Computed values

Q: What does r²SCAN+rVV10 give for orthorhombic NH₄CdBr₃ (space group Pnma)?
A: The density is 4.05 g/cm^3.

Task: estimate the r2SCAN meta-GGA result for Re2O3(PO4)2 (space group Pnma).
Answer: density 5.25 g/cm^3

Task: estimate the r2SCAN meta-GGA result for tetragonal Mg₅In₄Bi intermetallic (space group P4/mmm) (remark: elastically unstable).
Answer: density 5.52 g/cm^3

Task: estimate the r2SCAN meta-GGA result for La2AgAu4Ge3 (space group P-4m2).
Answer: density 10.8 g/cm^3

Q: What does r2SCAN meta-GGA give for tetragonal lanthanum magnesium gold germanide La₂MgAu₃Ge₄ (space group P-4m2)?
A: The density is 9.24 g/cm^3.

Task: estimate the r2SCAN meta-GGA result for Ba2NiIr3Sn4 (space group P-4m2).
Answer: density 9.91 g/cm^3

Task: estimate the r2SCAN meta-GGA result for bcc gold (remark: elastically unstable).
Answer: density 18.6 g/cm^3
Experiment gives Au (native gold, Fm-3m) a density of 19.3 g/cm³.

Q: What does r2SCAN meta-GGA give for Er5Si3C (space group P63/mcm)?
A: The density is 8.11 g/cm^3.